* Al2O3 on Si(001), Al atom (bonded to 5 O at 1.79 to 2.05 Å; 2.1 Å from the defect's centre; 2.0 Å into the amorphous Al2O3 from the interface) at an O vacancy (charge +2; 2.8 Å into the amorphous Al2O3 from the interface) in a stack: PBEsol ΔSCF on HSE06 geometries (remark: atoms' shifts narrowly missed their lab check; one small model of the interface; includes a wider rearrangement of the stack; a final state kept from drawing electrons into an empty level; the frozen core made Al's shifts 12% off in test molecules) Al 2p binding energy shift with respect to the same atom without the defect 1.10 eV, initial-state term of ΔE_B(Al 2p) relative to the same atom in the defect-free model 1.26 eV, final-state (screening) contribution to the Al 2p binding energy shift relative to the same atom in the defect-free structure -0.16 eV
* pre-reaction complex of the gas-phase protolysis Ga(OH)F₂ + H₂O → Ga(OH)₂F + HF, singlet state: PW6B95-D3(BJ)//ωB97X-D3(BJ) (remark: not checked against measurements) ΔH(298 K) relative to separated reactants -86.0 kJ/mol